| crystal | space group | theory | result |
|---|---|---|---|
| Mg2Cd2SSe2Te | Amm2 | TM | hole conductivity effective mass (directional harmonic mean) 0.391 mₑ |
| MgVAsO2F8 | Cm | PET-OMat-S+D3(BJ) (machine-learned potential) | Hill shear modulus 13.00 GPa; VRH-averaged elastic modulus E 33.64 GPa; νH 0.294 |